1. InSbSe (Pnma, orthorhombic), (010) face, atoms: as cut: r2SCAN+rVV10 ionization potential (semilocal DFT) 4.98 eV, EA (semi-local DFT) 4.10 eV
2. BiBrSe$_{2}$Sn (C2/m, monoclinic): HSE06 calculated direct band gap 1.02 eV, calculated band gap with SOC 0.23 eV